According to transition-state theory with Eckart tunneling on PW6B95-D3(BJ)//ωB97X-D3(BJ), the gas-phase ligand exchange ScBr3 + SiH2Cl2 → ScHBr2 + SiHBrCl2 (remark: not checked against measurements; in ωB97M-V at 300 °C it's limited by the products' separation, so only an upper bound) has a log10 of the bimolecular rate constant in cm³/(molecule·s) at 100 °C (high-pressure limit) of -27.7, a log10 of the bimolecular rate constant in cm³/(molecule·s) at 200 °C (high-pressure limit) of -23.5, a log10 of the bimolecular rate constant in cm³/(molecule·s) at 300 °C (high-pressure limit) of -20.7 and a log10 of the bimolecular rate constant in cm³/(molecule·s) at 400 °C (high-pressure limit) of -18.8.